Calculated properties

Q: What does hybrid DFT (HSE06) give for a Ge vacancy near the interface of Al2O3 on Ge(001) (3.3 Å into the Ge from interface 1, the upper (001) face of Ge against Al2O3, at a site bonded to 4 Ge) (remark: one site in one model; this method missed its lab check)?
A: The 73Ge isotropic hyperfine interaction at the main spin-bearing atom, charge state -3 is -173.3 MHz.